{"formula": "monoclinic hafnium(IV) oxide", "case": "niobium on the hafnium site complexed with carbon on the oxygen site, charge +2, spin 1/2, on the O site with 3 Hf at a mean 2.08 Å, about C1 symmetry, nucleus: Nb with 6 O at 1.99 to 2.19 Å and 1 C at 2.02 Å, part of the defect, 2.02 Å from the atom with the most spin", "xc": "PBEsol on HSE06 geometries", "∫(ρ↑ − ρ↓) dV over the atom's Voronoi cell [electrons]": 0.102}
{"formula": "3C-carborundum", "case": "silicon vacancy complexed with a carbon-on-silicon antisite defect, 3C polytype, charge -1, spin 3/2, about Cs symmetry, nucleus: C with 1 C at 1.67 Å and 3 Si at 1.91 to 1.93 Å, 2.55 Å from the atom with the most spin", "xc": "r2SCAN on HSE06 geometries", "∫(ρ↑ − ρ↓) dV over the atom's Voronoi cell [electrons]": 0.048}